MACE-MPA-0 (machine-learned potential) gives CaNi2Si2N (space group I4/mmm) an elastic stiffness c44 of 41.34 GPa, a ν_VRH of 0.328, a vL (polycrystal) of 5.338 km/s, a speed of sound (shear waves, polycrystal) of 2.701 km/s and a Debye temperature from elastic constants of 375.1 K. DFT-PBEsol predicts that ScBiS (space group P4/nmm, No. 129) (remark: doubtful) has a lowest ω_opt(Γ) (< 0 if imaginary) of -93.08 1/cm. SG4 gives TiTaNb₆ (space group Amm2, No. 38) a D(E) averaged from about 0.2 eV below to about 0.2 eV above EF of 1.517 states/eV per atom. hybrid DFT (HSE06) predicts that ScIn₃GaN₅ (space group R3m, No. 160) (under biaxial strain of -0.75% in the (0001) plane) has a theoretical smallest valence-to-conduction band gap at the same k-point of 1.464 eV, a strain energy of 1.577 meV per atom and an average in-plane stress (σxx + σyy)/2 (tensile > 0) of -2.356 GPa. DFT-PBEsol gives Ge₅STe₄ (space group C2/m, No. 12) an enthalpy of formation of -0.1 eV/atom. DFT (r2SCAN) predicts that MnSnN₂ (space group I4̄2d, No. 122) (remark: not the ground state; doubtful: two programs disagree under PBEsol) has an enthalpy of formation of -0.1 eV/atom. DFT (r2SCAN) gives MnRe₃Ga₄Si₄ (space group I4mm, No. 107) (uniaxial strain ∥ [110]: +1.5%) (remark: without LO-TO splitting) a top zone-centre optical mode of 448 1/cm. PBEsol+D3(BJ) predicts that BaSrPb₂O₆ (space group Imm2, No. 44) has an enthalpy of formation of -2.0 eV/atom.